Simulation summary

According to rev-vdW-DF2, Mg2CdSn5O8 (#6) (remark: doubtful: the gap is so narrow that the bands may be inverted) has an electron effective mass of 0.53 m_0.
According to DFT (PBEsol), ordered In0.2Al0.8N (#166) (biaxially strained by -1.5% in the (0001) plane) has an electron effective mass of 0.52 m_0.
According to DFT (PBEsol), ordered ZnS0.2Se0.4Te0.4 (#44) (-2.4% [100] uniaxial strain) has an electron effective mass of 0.10 m_0.
At the DFT (PBEsol) level, Na6SiWO8 (#3) shows an electron effective mass of 3.39 m_0.
According to mBJ, B3N2P (#44) (+1.6% [100] uniaxial strain) has an electron effective mass of 0.38 m_0.
At the GLLB-SC level, ordered Ti0.5Hf0.5O2 (#65) (biaxially strained by +0.8% in the (001) plane) shows an electron effective mass of 1.20 m_0.
According to r2SCAN+D3(BJ), 4H-gallium(II) selenide has an electron effective mass of 0.14 m_0. As measured, GaSe (phase not stated) has an electron mass of 0.17 m_e (in the basal plane, direct-gap conduction band minimum).
According to revPBE+D3(BJ), SrZnOTe (#63) has an electron effective mass of 0.19 m_0.